Simulation summary

compound  symmetry  functional  calculated energy gap [eV]
ordered Mg0.5Hg0.5S  P-4m2  HSE06  2.13